Ni12Zn3GaN3 [R-3m], (02-21) surface by the study of adsorption in BEEF-vdW (on RPBE's structures) => spread of the adsorption energy of N over BEEF-vdW's ensemble 0.28 eV, spread of the adsorption energy of O over BEEF-vdW's ensemble 0.22 eV, spread of the adsorption energy of N less that of O over BEEF-vdW's ensemble 0.29 eV
intermetallic Th2Co2In [P4/mbm], (201) surface by the study of adsorption in BEEF-vdW (on RPBE's structures) => spread of the adsorption energy of N over BEEF-vdW's ensemble 0.36 eV